Crystal & Symmetry & System & Theory & Remark & Result \\
\hline
orthorhombic AuAg$_{3}$ & #25 & - & PET-OMAD-S (machine-learned potential) & - & bulk elastic modulus 127 GPa \\
orthorhombic NiSi & #59 & +3.6% shear deformation between [010] and [100] & DFT-LDA & - & near-Fermi-level density of states (DOS, window half-width ≈ 0.2 eV) 0.275 states/eV per atom; average band velocity magnitude at E$_{F}$ 5.877 10⁵ m/s; strain energy 6.712 meV atom⁻¹; shear stress 5.353 GPa \\
trigonal CoAuPd$_{4}$Sn$_{6}$ & #164 & - & r2SCAN meta-GGA & - & enthalpy of formation -0.3 eV per atom \\
tetragonal Ba$_{2}$Ni$_{4}$Zn$_{3}$Ga & #115 & - & mBEEF & doubtful: it includes the strain energy of another functional's geometry & enthalpy of formation -0.1 eV per atom \\
cubic WLi$_{6}$ & #225 & - & r2SCAN meta-GGA & doubtful: a missing or small moment may come from starting with too little spin, or none & bulk elastic modulus 22 GPa \\
Ga3AlSe3S & P3m1 & - & HSE06+D3(BJ) & - & theoretical min. direct gap 2.191 eV; median of the optical transition energies 6.024 eV \\
orthorhombic CsNiO$_{2}$ & #63 & antiferromagnetic order between adjacent (010) planes & DFT (PBEsol) & - & total magnetic moment per atom 0.0 μ_B/atom \\
monoclinic InAl$_{7}$As$_{7}$P & #8 & ε$_{biax}$ = +3% in the (100) plane & SevenNet-0 (machine-learned potential) & - & strain energy 16.68 meV atom⁻¹; mean in-plane normal stress in the tension-positive convention 3.567 GPa \\